| crystal | symmetry | case | functional | result |
|---|---|---|---|---|
| Sn5S2Se2Te | R3m, rhombohedral | using the Pb5S2Se2Te cell parameters | r2SCAN | calculated smallest direct gap 0.411 eV |
| C16H2Br2F10N4 | P-1, triclinic | at a pressure of 6 GPa | HISS | calculated smallest direct gap 2.814 eV; hole mass (harmonic mean over directions) 1.768 m_e |